{"formula": "tetra-auricupride (AuCu)", "case": "Cr_Au defect, on 1 of 16 sublattice sites", "xc": "HSE06 hybrid DFT", "remark": "doubtful", "total spin moment per cell [μB]": 4.538}
{"formula": "Pd4CuSn intermetallic", "sg": "C2/m", "xc": "r2SCAN meta-GGA", "near-Fermi-level density of states (DOS, window half-width ≈ 0.2 eV) [states/eV per atom]": 0.387}
{"formula": "Ca4PdN2 (calcium palladium nitride)", "sg": "Cmcm", "xc": "DFT (PBEsol)", "isotropic shear modulus μ (Hill approximation) [GPa]": 33.70, "modulus of elasticity (Hill average) [GPa]": 86.50, "ν (Hill average)": 0.283}
{"formula": "Ga3Al5Sb8", "sg": "R3m", "case": "neutral Ga vacancy (site 3 of 3), 48-atom cell, from the pure elements", "xc": "DFT (PBEsol)", "remark": "doubtful", "defect formation enthalpy ΔH_f [eV]": 2.21}
{"formula": "Ti3Mo3Al2 intermetallic", "sg": "R32", "xc": "DFT (PBEsol)", "near-Fermi-level density of states (DOS, window half-width ≈ 0.2 eV) [states/eV per atom]": 1.177, "isotropic shear modulus μ (Hill approximation) [GPa]": 60.33, "modulus of elasticity (Hill average) [GPa]": 161.9, "C11 [GPa]": 247.8, "C12 [GPa]": 133.6, "C13 [GPa]": 127.5}
{"formula": "half-Heusler HoPdBi", "xc": "HSE06 hybrid DFT", "magnetic moment per atom [μB per atom]": 1.18}
{"formula": "Nb2V3Al intermetallic", "sg": "P63/mmc", "case": "(10-10) surface plane, 12.7 Å thick film", "xc": "HISS", "calculated energy band gap [eV]": 0.00}
{"formula": "Sc2Co2RhSn2 intermetallic", "sg": "Cm", "xc": "DFT-LDA", "near-Fermi-level density of states (DOS, window half-width ≈ 0.4 eV) [states/eV per atom]": 0.673}
{"formula": "TaNb3As2P2", "sg": "C2", "case": "S substituting for As (site 2 of 2), 1 in 8", "xc": "vdW-DF3-opt2", "remark": "doubtful: it includes the strain energy of another functional's geometry", "substitution energy [eV]": -1.09}
{"formula": "BaMgAu2 intermetallic", "case": "slab model of the (11-20) surface, about 14 Å thick, orientation given in the ordered crystal's axes, with palladium in place of the outermost gold", "xc": "DFT (PBEsol)", "near-Fermi-level density of states (DOS, window half-width ≈ 0.2 eV) [states/eV per atom]": 0.410}
{"formula": "Ag2PO4", "sg": "I4/mmm", "case": "neutral Ag vacancy, 28-atom cell, from the pure elements", "xc": "SevenNet-l3i5 (machine-learned potential)", "defect formation enthalpy ΔH_f [eV]": 0.82}
{"formula": "K2FeO6I", "sg": "Fm-3m", "case": "Vac_O× defect, 40 atoms per supercell", "xc": "r2SCAN-L", "remark": "not the ground state; doubtful: the moment doesn't fit the electron count, so bands are partly filled on this k-mesh", "total spin moment per cell [μB]": 19.85, "maximum local spin moment [μB]": 3.930}
{"formula": "Rb2CaBr4 (rubidium calcium bromide)", "sg": "C2/m", "case": "S_Br defect (next to 2 Ca), on 1 of 20 sublattice sites", "xc": "WC", "total spin moment per cell [μB]": 1, "maximum local spin moment [μB]": 0.851}
{"formula": "MnAu4Ag intermetallic", "sg": "P4/mmm", "case": "Ni_Mn defect, on 1 of 4 sublattice sites", "xc": "MACE-MPA-0 (machine-learned potential)", "remark": "not the ground state", "substitution energy [eV]": 0.76}
{"formula": "Rb2Cu2TiS4", "sg": "P42/mcm", "case": "Sb substituting for Ti, 1 in 4", "xc": "DFT-LDA", "remark": "doubtful", "total spin moment per cell [μB]": 0.087, "maximum local spin moment [μB]": 0.026}
{"formula": "CoAuSn6", "sg": "R-3", "case": "Al substituting for Co, 1 in 4", "xc": "HSE06 hybrid DFT", "near-Fermi-level density of states (DOS, window half-width ≈ 0.4 eV) [states/eV per atom]": 0.357}
{"formula": "Ru3Rh", "sg": "Imm2", "xc": "MACE-MPA-0 (machine-learned potential)", "isotropic shear modulus μ (Hill approximation) [GPa]": 198.0, "modulus of elasticity (Hill average) [GPa]": 499.3, "ν (Hill average)": 0.261, "polycrystalline P-wave velocity [km s⁻¹]": 7.102, "aggregate shear-wave velocity V_S [km s⁻¹]": 4.040, "Debye temperature derived from elastic moduli [K]": 556.1}
{"formula": "Cr3CN", "sg": "Cmcm", "case": "P substituting for N, 1 in 6", "xc": "DFT (PBEsol)", "near-Fermi-level density of states (DOS, window half-width ≈ 0.4 eV) [states/eV per atom]": 0.857}
{"formula": "Cr12IrRh3 intermetallic", "sg": "Fm-3", "xc": "DFT (PBEsol)", "average volume per atom [A^3/atom]": 12.0}
{"formula": "Rh3Cu intermetallic", "sg": "R-3m", "case": "(11-20) surface plane, 5.3 Å thick film", "xc": "DFT-LDA", "remark": "doubtful: it includes the strain energy of another functional's geometry", "surface formation energy [J m-2]": 3.08}
{"formula": "ScTiP (scandium titanium phosphide)", "sg": "P4/nmm", "case": "(001) surface plane, 14.1 Å thick film", "xc": "DFT (PBEsol)", "electron work function [eV]": 2.58}
{"formula": "CsSc3Cu2Te6 (cesium scandium copper telluride)", "sg": "C2/m", "case": "Vac_Sc× defect (7-fold site), 36 atoms per supercell", "xc": "r2SCAN meta-GGA", "calculated widest band gap in the vicinity of the Fermi level [eV]": 0.441, "calculated energy separation between the highest filled and lowest empty states [eV]": 0.000}
{"formula": "BaRuV2O8 (barium ruthenium vanadium oxide)", "sg": "P-3m1", "case": "Mo_V defect, on 1 of 6 sublattice sites", "xc": "vdW-DF-cx", "near-Fermi-level density of states (DOS, window half-width ≈ 0.4 eV) [states/eV per atom]": 0.328, "degree of spin polarisation around E_F [%]": -59.35, "total spin moment per cell [μB]": 4.812, "maximum local spin moment [μB]": 1.031}
{"formula": "Hf3ZrO (hafnium zirconium oxide)", "sg": "Pm-3m", "xc": "HSE06 hybrid DFT", "near-Fermi-level density of states (DOS, window half-width ≈ 0.4 eV) [states/eV per atom]": 0.538}